Simulation summary

* amorphous InGaZnO4, In atom (bonded to 5 O; 3.64 Å from the defect) at an O vacancy holding one H (charge +1; as H on metal; the missing O was bonded to 1 In, 1 Ga and 1 Zn; nearest metals Ga at 2.0 Å, In at 2.3 Å, Zn at 2.5 Å, Ga at 2.8 Å and Ga at 3.2 Å): LAK on r2SCAN geometries (remark: such values missed their lab check, which had only other elements; a learned potential made the glass) quadrupole coupling C_Q of ¹¹⁵In 112 MHz